DFT results

Crystal & Symmetry & Method & Mean distance from the Cu site to its 11 nearest neighbours [Å] \\
\hline
CuPt$_7$Ge$_2$ & Cm, monoclinic & r2SCAN & 2.762 \\